Simulation summary

LAK predicts that trigonal Pb₃HfZr₂O₉ (P3m1) ((0001) biaxial strain, ε = +1.5%) (remark: doubtful) has a directionally averaged hole effective mass (harmonic mean) of 1.835 mₑ.